DFT results

At the r2SCAN+rVV10 level, Co single atom + 2 V_S2 (adjacent columns) in free-standing 1H-WS₂ monolayer (where it lands, in a periodic sheet of 77 atoms) shows an E_HOMO − E_vac (atom side) of -5.23 eV and a LUMO energy relative to the vacuum level on the atom's side of -4.78 eV.
At the r2SCAN+rVV10 level, one Ni atom on a free-standing h-BN monolayer with a four-atom vacancy (one N atom plus its three nearest neighbors removed) (where it lands, in a periodic sheet of 68 atoms) shows an E_HOMO − E_vac (atom side) of -5.95 eV and a LUMO energy relative to the vacuum level on the atom's side of -5.26 eV.
According to r2SCAN+rVV10, lone iridium adatom on suspended monolayer 1H-WSe₂ with one oxygen dopant replacing an Se atom of the upper face (where it lands from above, in a periodic sheet of 81 atoms) has an E_HOMO − E_vac (atom side) of -5.03 eV and a LUMO energy relative to the vacuum level on the atom's side of -4.33 eV.
At the HSE06+rVV10 on r2SCAN+rVV10 geometries level, Co adatom on a free-standing 1T-PtSe₂ monolayer with a nearest-neighbour Se divacancy across the layer, one vacancy in the top and one in the bottom face (where it lands, in a periodic sheet of 46 atoms) shows an E_HOMO − E_vac (atom side) of -5.48 eV and a LUMO energy relative to the vacuum level on the atom's side of -4.54 eV.
According to r2SCAN+rVV10, Bi adatom on a free-standing 1T-ZrS₂ monolayer with a nearest-neighbour S divacancy across the layer, one vacancy in the top and one in the bottom face (where it lands, in a periodic sheet of 46 atoms) (remark: the spin state depends on the k-mesh) has an E_HOMO − E_vac (atom side) of -5.31 eV and a LUMO energy relative to the vacuum level on the atom's side of -5.15 eV.
At the HSE06+rVV10 on r2SCAN+rVV10 geometries level, Al single atom + 2 V_Se2 (adjacent columns) in free-standing 1H-WSe₂ monolayer (where it lands, in a periodic sheet of 77 atoms) shows an E_HOMO − E_vac (atom side) of -5.35 eV and a LUMO energy relative to the vacuum level on the atom's side of -4.48 eV.
At the HSE06+rVV10 on r2SCAN+rVV10 geometries level, lone iron adatom on suspended monolayer 1H-MoSe₂ with one oxygen dopant replacing an Se atom of the upper face (where it lands from above, in a periodic sheet of 81 atoms) shows an E_HOMO − E_vac (atom side) of -4.44 eV and a LUMO energy relative to the vacuum level on the atom's side of -3.88 eV.
At the r2SCAN+rVV10 level, one Al atom on free-standing monolayer 1T-HfSe2 with one Se vacancy in the upper face (where it lands from above, in a periodic sheet of 47 atoms) shows an E_HOMO − E_vac (atom side) of -4.91 eV and a LUMO energy relative to the vacuum level on the atom's side of -4.80 eV.
According to HSE06+rVV10 on r2SCAN+rVV10 geometries, single Pt atom on defective monolayer h-BN (free-standing, single N vacancy) (where it lands from above, in a periodic sheet of 71 atoms) has an E_HOMO − E_vac (atom side) of -3.97 eV and a LUMO energy relative to the vacuum level on the atom's side of -2.31 eV.
At the HSE06+rVV10 on r2SCAN+rVV10 geometries level, one In atom on free-standing monolayer h-BN with a four-atom hole (one N and its three neighbours) (where it lands, in a periodic sheet of 68 atoms) shows an E_HOMO − E_vac (atom side) of -6.39 eV and a LUMO energy relative to the vacuum level on the atom's side of -5.42 eV.
According to r2SCAN+rVV10, one Ca atom on a free-standing h-BN monolayer with a four-atom vacancy (one B atom plus its three nearest neighbors removed) (where it lands, in a periodic sheet of 68 atoms) has an E_HOMO − E_vac (atom side) of -2.85 eV and a LUMO energy relative to the vacuum level on the atom's side of -2.36 eV.
At the HSE06+rVV10 on r2SCAN+rVV10 geometries level, Cr single atom + 2 V_Se2 (adjacent columns) in free-standing 1H-MoSe₂ monolayer (where it lands, in a periodic sheet of 77 atoms) shows an E_HOMO − E_vac (atom side) of -5.34 eV and a LUMO energy relative to the vacuum level on the atom's side of -4.60 eV.
At the HSE06+rVV10 on r2SCAN+rVV10 geometries level, Pb single atom + 2 V_S2 (adjacent columns) in free-standing 1H-WS₂ monolayer (where it lands, in a periodic sheet of 77 atoms) shows an E_HOMO − E_vac (atom side) of -5.70 eV and a LUMO energy relative to the vacuum level on the atom's side of -4.64 eV.
At the HSE06+rVV10 on r2SCAN+rVV10 geometries level, one Nb atom on a free-standing h-BN monolayer with a four-atom vacancy (one N atom plus its three nearest neighbors removed) (where it lands, in a periodic sheet of 68 atoms) shows an E_HOMO − E_vac (atom side) of -6.38 eV and a LUMO energy relative to the vacuum level on the atom's side of -4.47 eV.
At the r2SCAN+rVV10 level, free-standing monolayer h-BN with a single B vacancy, at 4% biaxial tension (in a periodic sheet of 71 atoms) shows a top filled electronic level, measured from the vacuum level of -6.18 eV and an absolute LUMO level on the vacuum scale of -4.76 eV.
At the HSE06+rVV10 on r2SCAN+rVV10 geometries level, Na/h-BN free-standing monolayer with a pentagon-heptagon grain boundary, tilt angle 21.8°, homoelemental B-B bonds (one Na atom) (where it lands from above, in a periodic sheet of 96 atoms) (remark: the cell has a second, opposite boundary) shows an E_HOMO − E_vac (atom side) of -2.97 eV and a LUMO energy relative to the vacuum level on the atom's side of -1.88 eV.